hexagonal Ga2Mo2C (P63/mmc) | PET-OMAD-S (machine-learned potential) (remark: without LO-TO splitting) | top optical phonon: 641 cm-1
A15 PdV3, +1.12% shear, axes [001] and [110] | r²SCAN+D3(BJ) | density of states within about 0.2 eV of the Fermi level: 1.491 states/eV per atom | energy relative to the unstrained cell: 0.368 meV/atom | shear stress: 0.809 GPa
trigonal In3Fe2 (P-3m1) | r²SCAN | longitudinal speed of sound in a polycrystal: 3.808 km/s | transverse speed of sound in a polycrystal: 1.901 km/s | elastic Debye temperature: 237.0 K
ζ′-SnAu5, +3% shear, axes [0001] and [1-100] | PBEsol | density of states within about 0.2 eV of the Fermi level: 0.275 states/eV per atom | shear stress: 1.048 GPa
Sb (C2/m) | vdW-DF (remark: doubtful) | Poisson's ratio (Hill average): 0.262; vs expt.: Sb (α-As type, R-3m): Poisson's ratio = 0.25
ilmenite-type calcium stannate, biaxially strained by -4.5% in the (0001) plane, cell otherwise fixed | HSE06 | theoretical smallest direct gap: 5.886 eV | energy relative to the unstrained cell: 73.01 meV/atom | mean in-plane stress, positive in tension: -20.80 GPa
tetragonal Al2Pt4MnCr (P4/mmm) | r²SCAN (remark: not the ground state) | lowest optical phonon at the zone centre (negative if imaginary): 77.14 cm⁻¹
monoclinic SnZn2GeP4 (C2), ordered C2 structure | HSE06 | volume: 21.4 Å³/atom
trigonal Mg2SiS4 (P-3m1) | r²SCAN | volume: 19.9 Å³/atom
trigonal NiCo2Nb3Si3 (P3m1) | MS1 | density of states within about 0.2 eV of the Fermi level: 0.339 states/eV per atom
CoAuSn2 (P-3m1) | PBEsol | energy of formation: -0.19 eV/atom
LaGaN2 (P3121) | OFR2 | mean electron mass: 0.83 m_e
hexagonal La2O3 (P-3m1) | HSE06 | theoretical smallest direct gap: 5.404 eV; vs expt.: La2O3 (C-form, Ia-3): optical gap = 5.6 eV (film, onset of strong absorption, UV absorption edge)
Ag4SiGeS6 (Cm), at 4 GPa | HSE06 | theoretical smallest direct gap: 2.391 eV
rhombohedral AlCoSr2 (R3m) | PBEsol | elastic constant C13: 11.13 GPa | elastic constant C33: 29.17 GPa | elastic constant C44: 4.87 GPa | Poisson's ratio (Hill average): 0.362 | longitudinal speed of sound in a polycrystal: 3.135 km/s | transverse speed of sound in a polycrystal: 1.458 km/s
orthorhombic Al4GaAs4Sb (Imm2), biaxially strained by +1.5% in the (001) plane, cell otherwise fixed | SCAN | theoretical smallest direct gap: 1.115 eV
trigonal Bi2PbO6 (P-31m) | PBEsol | energy of formation: -0.90 eV/atom
rhombohedral Pb4CdS4Se (R3m) | TPSS (remark: doubtful: it includes the strain energy of another functional's geometry) | energy of formation: -0.56 eV/atom
orthorhombic NiZnO2 (Pmmm) | PBEsol+SOC | largest spin moment on one atom: 1.299 μB | largest orbital moment on one atom, in size: 0.135 μB
triclinic TeSe3O (P1), +1.5% equibiaxial strain in (001) | PBEsol (remark: doubtful) | mean electron mass: 0.82 m_e
monoclinic C18H8O4 (P21/c) | HSE06+D3 | density: 1.552 g/cm³ | mean distance to the nearest neighbour: 1.215 Å | lattice constant a: 5.845 Å | lattice constant b: 7.276 Å | lattice constant c: 29.04 Å | β of the conventional cell: 93.02 °
BaAs3 (C2/m), -2% uniaxial strain along [001] | PET-OMAD-S (machine-learned potential) | volume: 26.6 Å³/atom
tetragonal Rh2ScYbTe2 (P-4m2) | PBEsol | energy of formation: -1.03 eV/atom
rhombohedral In4HgP4Se (R3m) | r²SCAN | mean electron mass: 0.06 m_e